HSE06 on r2SCAN geometries predicts that the metal atom (of those within 4 Å) whose 1s level changes most at interstitial H (charge +1) in amorphous mixed oxide of indium, gallium and zinc in the atomic proportions 4:1:1 (remark: such values missed their lab check; a learned potential made the glass; some sites aren't minima in HSE06; some sites include a lasting rearrangement of the glass) has a magnitude of the ⁷¹Ga quadrupole coupling constant C_Q, averaged over 4 sites where the metal is Ga of 23.1 MHz, a ⁷¹Ga QCC magnitude (C_Q), min. of 4 sites where the metal is Ga of 18.1 MHz, a largest magnitude of the ⁷¹Ga quadrupole coupling constant C_Q over 4 sites where the metal is Ga of 28.5 MHz and a 1σ variability of the ⁷¹Ga QCC magnitude (C_Q) among 4 Ga sites of 4.5 MHz.

LAK on r2SCAN geometries predicts that the nearest metal to an H on metal at an O vacancy holding one H (charge +1) in amorphous mixed oxide of indium, gallium and zinc in the atomic proportions 2:1:1 (remark: such values missed their lab check; a learned potential made the glass) has a magnitude of the ⁷¹Ga quadrupole coupling constant C_Q, averaged over 8 sites where the metal is Ga of 18.6 MHz, a ⁷¹Ga QCC magnitude (C_Q), min. of 8 sites where the metal is Ga of 6.0 MHz, a largest magnitude of the ⁷¹Ga quadrupole coupling constant C_Q over 8 sites where the metal is Ga of 27.0 MHz and a 1σ variability of the ⁷¹Ga QCC magnitude (C_Q) among 8 Ga sites of 6.5 MHz.

HSE06 on r2SCAN geometries gives a metal with a share of the trapped electrons at an O vacancy (charge 0) in amorphous GaZnO_x (Ga/Zn = 1/5) (remark: such values missed their lab check; a learned potential made the glass) a magnitude of the ⁷¹Ga quadrupole coupling constant C_Q, averaged over 17 sites where the metal is Ga of 18.6 MHz, a ⁷¹Ga QCC magnitude (C_Q), min. of 17 sites where the metal is Ga of 9.4 MHz, a largest magnitude of the ⁷¹Ga quadrupole coupling constant C_Q over 17 sites where the metal is Ga of 31.2 MHz and a 1σ variability of the ⁷¹Ga QCC magnitude (C_Q) among 17 Ga sites of 5.7 MHz.

HSE06 on r2SCAN geometries gives a metal with a share of the trapped electrons at an O vacancy holding one H (charge -1; with two electrons trapped on metals) in amorphous InGaO_x (In/Ga = 3/1) (remark: such values missed their lab check; a learned potential made the glass; most sites may ionize in a larger cell; some sites aren't minima in HSE06; some sites include a lasting rearrangement of the glass; most sites are probably less stable than at charge +1) a magnitude of the ⁷¹Ga quadrupole coupling constant C_Q, averaged over 8 sites where the metal is Ga of 24.6 MHz, a ⁷¹Ga QCC magnitude (C_Q), min. of 8 sites where the metal is Ga of 15.8 MHz, a largest magnitude of the ⁷¹Ga quadrupole coupling constant C_Q over 8 sites where the metal is Ga of 36.4 MHz and a 1σ variability of the ⁷¹Ga QCC magnitude (C_Q) among 8 Ga sites of 7.2 MHz.

LAK on r2SCAN geometries predicts that a metal with a share of the trapped electrons at interstitial H (charge -1; with two electrons trapped on metals) in amorphous mixed oxide of indium, gallium and zinc in the atomic proportions 3:2:1 (remark: such values missed their lab check; a learned potential made the glass; most sites may ionize in a larger cell; some sites aren't minima in HSE06; some sites include a lasting rearrangement of the glass; most sites are probably less stable than at charge +1) has a magnitude of the ⁷¹Ga quadrupole coupling constant C_Q, averaged over 5 sites where the metal is Ga of 19.3 MHz, a ⁷¹Ga QCC magnitude (C_Q), min. of 5 sites where the metal is Ga of 10.1 MHz, a largest magnitude of the ⁷¹Ga quadrupole coupling constant C_Q over 5 sites where the metal is Ga of 24.8 MHz and a 1σ variability of the ⁷¹Ga QCC magnitude (C_Q) among 5 Ga sites of 6.2 MHz.

r²SCAN predicts that the metal atom (of those within 4 Å) whose 1s level changes most at interstitial H (charge +1) in amorphous mixed oxide of indium, gallium and zinc in the atomic proportions 3:1:2 (remark: such values missed their lab check; a learned potential made the glass; some sites aren't minima in HSE06; some sites include a lasting rearrangement of the glass) has a magnitude of the ⁷¹Ga quadrupole coupling constant C_Q, averaged over 7 sites where the metal is Ga of 16.9 MHz, a ⁷¹Ga QCC magnitude (C_Q), min. of 7 sites where the metal is Ga of 8.3 MHz, a largest magnitude of the ⁷¹Ga quadrupole coupling constant C_Q over 7 sites where the metal is Ga of 26.6 MHz, a 1σ variability of the ⁷¹Ga QCC magnitude (C_Q) among 7 Ga sites of 6.7 MHz, a mean abs. C_Q(⁷¹Ga), 4 GaO_4 sites of 16.1 MHz and a mean abs. C_Q(⁷¹Ga), 3 GaO_5 sites of 17.8 MHz.

HSE06 on r2SCAN geometries predicts that a metal with a share of the trapped electrons at an O vacancy holding one H (charge -1; with two electrons trapped on metals) in amorphous mixed oxide of indium, gallium and zinc in the atomic proportions 4:2:3 (remark: such values missed their lab check; a learned potential made the glass; most sites may ionize in a larger cell; some sites include a lasting rearrangement of the glass; most sites are probably less stable than at charge +1) has a magnitude of the ⁷¹Ga quadrupole coupling constant C_Q, averaged over 5 sites where the metal is Ga of 23.5 MHz, a ⁷¹Ga QCC magnitude (C_Q), min. of 5 sites where the metal is Ga of 16.4 MHz, a largest magnitude of the ⁷¹Ga quadrupole coupling constant C_Q over 5 sites where the metal is Ga of 34.3 MHz and a 1σ variability of the ⁷¹Ga QCC magnitude (C_Q) among 5 Ga sites of 7.9 MHz.

r²SCAN predicts that the nearest metal to an H on metal at an O vacancy holding two H (charge +2) in amorphous mixed oxide of indium, gallium and zinc in the atomic proportions 1:3:2 (remark: such values missed their lab check; a learned potential made the glass; some sites include a lasting rearrangement of the glass) has a magnitude of the ⁷¹Ga quadrupole coupling constant C_Q, averaged over 7 sites where the metal is Ga of 15.2 MHz, a ⁷¹Ga QCC magnitude (C_Q), min. of 7 sites where the metal is Ga of 7.3 MHz, a largest magnitude of the ⁷¹Ga quadrupole coupling constant C_Q over 7 sites where the metal is Ga of 26.7 MHz and a 1σ variability of the ⁷¹Ga QCC magnitude (C_Q) among 7 Ga sites of 6.4 MHz.

HSE06 on r2SCAN geometries predicts that the nearest metal to an H on metal at an O vacancy holding one H (charge +1) in amorphous Ga2O3 (a-Ga2O3) (remark: such values missed their lab check; a learned potential made the glass; some sites include a lasting rearrangement of the glass) has a magnitude of the ⁷¹Ga quadrupole coupling constant C_Q, averaged over 24 sites where the metal is Ga of 20.9 MHz, a ⁷¹Ga QCC magnitude (C_Q), min. of 24 sites where the metal is Ga of 7.1 MHz, a largest magnitude of the ⁷¹Ga quadrupole coupling constant C_Q over 24 sites where the metal is Ga of 41.9 MHz, a 1σ variability of the ⁷¹Ga QCC magnitude (C_Q) among 24 Ga sites of 8.1 MHz, a mean magnitude of the ⁷¹Ga quadrupole coupling constant C_Q over the 14 sites bonded to 3 O and 1 H of 22.4 MHz and a mean magnitude of the ⁷¹Ga quadrupole coupling constant C_Q over the 10 sites bonded to 4 O and 1 H of 18.8 MHz.

r²SCAN gives a metal with a share of the trapped electrons at an O vacancy holding one H (charge -1; with two electrons trapped on metals) in amorphous In-Ga-Zn oxide (In:Ga:Zn = 5:1:3) (remark: such values missed their lab check; a learned potential made the glass; most sites may ionize in a larger cell; most sites are probably less stable than at charge +1) a magnitude of the ⁷¹Ga quadrupole coupling constant C_Q, averaged over 4 sites where the metal is Ga of 16.2 MHz, a ⁷¹Ga QCC magnitude (C_Q), min. of 4 sites where the metal is Ga of 14.5 MHz, a largest magnitude of the ⁷¹Ga quadrupole coupling constant C_Q over 4 sites where the metal is Ga of 20.0 MHz and a 1σ variability of the ⁷¹Ga QCC magnitude (C_Q) among 4 Ga sites of 2.6 MHz.

r²SCAN gives a metal with a share of the trapped electrons at an O vacancy (charge 0) in amorphous mixed oxide of indium, gallium and zinc in the atomic proportions 5:1:6 (remark: such values missed their lab check; a learned potential made the glass; some sites may ionize in a larger cell; some sites include a lasting rearrangement of the glass) a largest magnitude of the ⁷¹Ga quadrupole coupling constant C_Q over 7 sites where the metal is Ga of 21.9 MHz and a 1σ variability of the ⁷¹Ga QCC magnitude (C_Q) among 7 Ga sites of 3.9 MHz.